Calculated properties

HSE06 predicts that the near-interfacial Fe-on-In defect (H added) in Al2O3 (amorphous) on In2O3(001) (bixbyite) (3.7 Å away from interface 1, within the bixbyite In2O3) (remark: one site in one model; shallow levels aren't counted) has a q (stable for all E_F in the bixbyite In2O3 gap) of 1 e.